e + PtOF → O + PtF+ + 2e (dissociative ionization, gas phase)
functional: r2SCAN-D4//ωB97X-D3(BJ)
remark: not checked against measurements; a ground state's spin is unsure
thermochemical threshold at 0 K: 14.71 eV

gas-phase dissociative ionization e⁻ + Ti(OiPr)2 → Ti(OiPr)⁺ + OiPr + 2 e⁻
functional: PBE0-D3(BJ)//ωB97X-D3(BJ)
remark: not checked against measurements
thermochemical threshold at 0 K: 10.81 eV